ZrCuGa (P63mc); DFT (PBE); average volume per atom 16.8 Å³/atom